Calculated properties

Ti2SiN (No. 194)
functional: LDA
volume: 11.8 Å³/atom

ordered ReS0.5Se0.5Te (No. 156)
functional: rVV10
lowest optical phonon at the zone centre (negative if imaginary): 21.65 cm⁻¹